Computed values

At the PBE level, Y2ScAlO6 [P-6m2] (+1% biaxial strain in the (0001) plane, other dimensions held) shows a computed band gap of 3.13 eV.
According to LDA, AlGaSe3 [R32] (remark: doubtful: the gap is so narrow that the bands may be crossed or inverted) has a computed band gap of 0.03 eV.
According to LDA (VWN), hexagonal ordered W0.5Mo0.5Te2 [#187] (under biaxial strain of -2.4% in the (0001) plane) has a computed band gap of 0.61 eV.
According to rVV10, Ti2NbCo4Al5 [Pm] (-0.75% biaxial strain in the (100) plane) has a computed band gap of 0.00 eV.
At the HSE06@PBE level, hexagonal AlBNP [#187] shows a computed band gap of 1.26 eV.
In the lab, Ga0.2Al0.8Sb (alloy, F-43m) shows a band gap of 1.49 eV (300 K, cast ingot, p-type 8.6e17 to 2.8e18 cm-3, optical). According to PBEsol, orthorhombic ordered Ga0.2Al0.8Sb [#44] (under uniaxial strain of -1% in the [010] direction) has a computed band gap of 0.82 eV.
According to rVV10, SnSeTe [P3m1] (on the lattice of ZrSeTe) has a computed band gap of 0.00 eV.
According to PBE0@PBE, HfSnO4 [Pnc2] has a computed band gap of 5.20 eV.
According to r²SCAN+rVV10, orthorhombic ordered Hf0.25Zr0.5Ti0.25Si [#25] has a computed band gap of 0.00 eV.
Experimentally, AgCl (Fm-3m) has a band gap of 3.33 eV (approximate). According to GW (G0W0@PBE), rocksalt silver(I) chloride [#225] has a computed band gap of 2.18 eV.
Measurements on unstrained ZnS (4H, P63mc) find a band gap of 3.85 eV. At the HSE06@PBE level, 4H-zinc(II) sulfide [#186] (under biaxial strain of +0.8% in the (0001) plane) shows a computed band gap of 3.38 eV.
According to HSE03, orthorhombic ordered CdS0.5Se0.5 [#38] has a computed band gap of 0.48 eV.
At the PBE level, HfMoO5 [Amm2] shows a computed band gap of 0.00 eV.
According to AM05, monoclinic Si5C3 [#6] (under uniaxial strain of -1% in the [100] direction) has a computed band gap of 0.00 eV.
According to optB86b-vdW, hexagonal ordered Hf0.5Zr0.5ReSi [#189] has a computed band gap of 0.00 eV.
At the vdW-DF level, rhombohedral intermetallic Fe2Pt [#155] shows a computed band gap of 0.00 eV.
According to AM05, Bi3Ge [Cm] has a computed band gap of 0.00 eV.
At the PBEsol level, a freestanding sheet of ordered In0.5Ga0.5Se0.5Te0.5 (ε_biax = +1.2% in plane) shows a computed band gap of 0.46 eV.
According to PBE, a freestanding sheet of chromium(III) iodide has a computed band gap of 1.27 eV.
At the PBEsol level, orthorhombic ordered Ba0.5Ca0.5HfO3 [#25] shows a computed band gap of 3.53 eV.
At the optB86b-vdW level, hexagonal ordered Na0.5Li0.5Se [#194] shows a computed band gap of 0.44 eV.
According to HSE06, a freestanding sheet of TiSTe (at the lattice parameters of HfSTe) (remark: doubtful: the gap is so narrow that the bands may be crossed or inverted) has a computed band gap of 0.10 eV.
According to HSE06@PBE, monoclinic ordered Ge0.2Si0.8C [#8] (under uniaxial strain of -1.5% in the [010] direction) has a computed band gap of 2.17 eV.
At the PBEsol level, orthorhombic hafnium vanadium niobium nitride HfVNb2N4 [#25] (at the lattice parameters of HfTiNb2N4) shows a computed band gap of 0.00 eV.